First-principles data

As dangling bond backed by one As atom, one Ga atom and one In atom near the Al₂O₃ interface with the As-terminated (001) face of In₀.₅Ga₀.₅As, 1.3 Å into the In0.5Ga0.5As from interface 1, the upper As-terminated (001) face of In0.5Ga0.5As against Al2O3, total charge 0, reaction: As-H → bare As + H on a nearby anion by HISS (remark: one path at one site in one model; not checked against measurements) → forward barrier 2.20 eV
SiO₂ on pseudomorphic Si₀.₇₅Ge₀.₂₅(110) with the in-plane lattice constant of Si, Si dangling bond (backed by three Si, a centre of the Pb family) near the interface, 0.7 Å into the Si0.75Ge0.25 from interface 2, total charge 0, reaction: Si• + HF → Si-F + H by r²SCAN+rVV10 (remark: one path at one site in one model; the released atom ends up bonded, not free; not checked against measurements) → forward barrier 0.94 eV, reverse barrier 1.21 eV, reaction energy (final less initial state) -0.27 eV
Si dangling bond back-bonded to two Si and one O near the HfO₂/Si(001) interface, 0.4 Å into the Si from interface 1, the upper (001) face of Si against HfO2, total charge 0, reaction: Si-H → H in one of that atom's back bonds by RPBE (remark: one path at one site in one model; the same calculation in HSE06 missed its lab check) → forward barrier 1.71 eV, reverse barrier 0.03 eV, reaction energy (final less initial state) 1.68 eV
normal Si-N bond near the interface of a nitrided SiO₂ layer on the polar faces of 4H-SiC, 1.2 Å into the 4H-SiC from interface 2, the C face, (000-1), of 4H-SiC against nitrided SiO2, total charge 0, reaction: Si-N + H2 → Si-H + H-N by RPBE (remark: one path at one site in one model; not checked against measurements) → forward barrier 1.76 eV, reverse barrier 0.59 eV, reaction energy (final less initial state) 1.17 eV